DFT results

Hf₀.₅Zr₀.₅O₂ with the monoclinic P21/c structure, Sm acceptors on 6.25% of the cation sublattice, O-site vacancies (1.56%) providing charge compensation, unstressed, disorder represented by a single Hf₁₅Zr₁₅Sm₂O₆₃ quasirandom cell by r2SCAN+rVV10 → ECN(Sm) 6.8, average bond distance of Sm to its bonded neighbors 2.314 Å, ECN(Hf) 6.6, average bond distance of Hf to its bonded neighbors 2.124 Å, ECN(Zr) 6.6, average bond distance of Zr to its bonded neighbors 2.139 Å
t-ZrO₂:Sm (P42/nmc) with 6.25% Sm on the cation sublattice and 1.56% charge-compensating V_O on the O sublattice, unstressed, disorder represented by a single Zr₃₀Sm₂O₆₃ quasirandom cell by r2SCAN+rVV10 → ECN(Sm) 7.8, average bond distance of Sm to its bonded neighbors 2.361 Å, ECN(Zr) 6.7, average bond distance of Zr to its bonded neighbors 2.158 Å, ECN(O) 3.4, average bond distance of O to its bonded neighbors 2.168 Å
t-ZrO₂:Sm (P42/nmc) with 18.8% Sm on the cation sublattice and 4.69% charge-compensating V_O on the O sublattice, unstressed, disorder represented by a single Zr₂₆Sm₆O₆₁ quasirandom cell by r2SCAN+rVV10 (remark: the tetragonal cell is distorted, and is tetragonal only on average; nearer to cubic than to tetragonal) → ECN(Sm) 7.8, average bond distance of Sm to its bonded neighbors 2.372 Å, ECN(Zr) 6.6, average bond distance of Zr to its bonded neighbors 2.156 Å, ECN(O) 3.5, average bond distance of O to its bonded neighbors 2.184 Å